ZrNb₂MoS₈ (Imm2), neutral Hᵢ, 24 atoms per supercell by HSE06+D3(BJ) (remark: doubtful) → total magnetization of the cell 2.994 μB
RbH₂OF (Pnma), Se_{F}, substituted fraction x = 1/8 by GGA-PBEsol → total magnetization of the cell 1 μB, highest spin magnetic moment among all atomic sites 0.425 μB
ordered W₀.₂₅Mo₀.₇₅SSe (Imm2), As_{S} (next to 2 Mo and 1 W), 12.5% As doping by r²SCAN+rVV10 (remark: doubtful: the moment doesn't fit the electron count, so bands are partly filled on this k-mesh) → total magnetization of the cell 0.567 μB, highest spin magnetic moment among all atomic sites 0.106 μB
double perovskite MgLa₂GeO₆, K_{La}, substituted fraction x = 1/6 by r²SCAN → total magnetization of the cell 2 μB, highest spin magnetic moment among all atomic sites 0.360 μB
ordered In₀.₆₂₅Ga₀.₂₅Al₀.₁₂₅N (P3m1), neutral V_{Ga} (site 2 of 2), 48 atoms per supercell by LDA (remark: doubtful: the moment doesn't fit the electron count, so bands are partly filled on this k-mesh) → total magnetization of the cell 2.873 μB, highest spin magnetic moment among all atomic sites 0.463 μB
YCuW2O8 (P2/c), Ti substituting for Y, 1 in 4 by r²SCAN → total magnetization of the cell 1 μB, highest spin magnetic moment among all atomic sites 0.702 μB
ScRhZn4 (F-43m), neutral Rh vacancy, 24-atom cell by GGA-PBEsol (remark: doubtful) → total magnetization of the cell 0.938 μB
B-niobium pentoxide, Ni_{Nb}, substituted fraction x = 1/8 by r²SCAN+rVV10 → total magnetization of the cell 1 μB, highest spin magnetic moment among all atomic sites 0.802 μB